Cs2SnGeCl6 (P4/mmm) by WC (remark: doubtful: the gap is so narrow that the bands may be inverted) => hole effective mass m_h* harmonically averaged over directions 0.043 mₑ